DFT results

Q: What does r²SCAN give for the (210) surface plane of V3Sn [#223]?
A: The workfunction is 4.26 eV.

Q: What does r²SCAN give for the (31-2) surface plane of Y3Hf2N4 [#12]?
A: The workfunction is 2.76 eV.